| Compound | Symmetry | Theory | Result |
|---|---|---|---|
| C4H5CdN2O4P | #14 | r2SCAN+rVV10 | O 2p PDOS per atom integrated over occupied states 5.1; mean energy of the filled oxygen 2p states measured from the valence band edge -3.01 eV; N 2p PDOS per atom integrated over occupied states 3.6; mean energy of the filled nitrogen 2p states measured from the valence band edge -4.25 eV; H 1s PDOS per atom integrated over occupied states 0.6; mean energy of the filled hydrogen 1s states measured from the valence band edge -6.28 eV |
| CrTi2Te6 | #12 | r2SCAN+rVV10 | Cr 3d PDOS per atom integrated over occupied states 4.9; Cr 3d-band center vs. EF (occupied states) -2.04 eV; Ti 3d PDOS per atom integrated over occupied states 2.8; Ti 3d-band center vs. EF (occupied states) -2.26 eV; Te 5s PDOS per atom integrated over occupied states 1.8; Te 5s-band center vs. EF (occupied states) -11.04 eV |
| LaNiIrO6 | #149 | r2SCAN+U | La 5d PDOS per atom integrated over occupied states 1.0; mean energy of the filled lanthanum 5d states measured from the valence band edge -3.50 eV; La 4f PDOS per atom integrated over occupied states 0.2; mean energy of the filled lanthanum 4f states measured from the valence band edge -2.28 eV; Ni 3d PDOS per atom integrated over occupied states 8.0; mean energy of the filled nickel 3d states measured from the valence band edge -3.41 eV |
| Ca2Pt3AuGe4 | #115 | r²SCAN | Pt 5d PDOS per atom integrated over occupied states 9.0; Pt 5d-band center vs. EF (occupied states) -3.92 eV; Au 5d PDOS per atom integrated over occupied states 9.6; Au 5d-band center vs. EF (occupied states) -5.39 eV; Ge 4s PDOS per atom integrated over occupied states 1.5; Ge 4s-band center vs. EF (occupied states) -9.14 eV |